First-principles data

We ran HISS on the B–vacancy complex (B_Si–V_C) in 4H-SiC (hk configuration, C(h) and Si(k) sites, total magnetic moment 1 μ_B for q = 0 and 0 μ_B for q = -1) (remark: such values missed their lab check) and found that its 0 K emission peak width (FWHM) for capture of a VBM hole by the -1 charge state is 0.41 eV. We ran HSE06 on the Si–vacancy complex (Si_N–V_N) in beta-Si₃N₄ (N sites: CN = 3 to Si, d_avg = 1.74 Å, and CN = 3 to Si, d_avg = 1.74 Å, M = 0 μB (q = 0), 1 μB (q = -1), metastable at q = 0) (remark: one charge is never the lowest (negative U); such values missed their lab check) and found that its emission FWHM at 0 K for electron capture in charge state 0 is 0.50 eV and its 0 K emission peak width (FWHM) for capture of a VBM hole by the -1 charge state is 0.48 eV.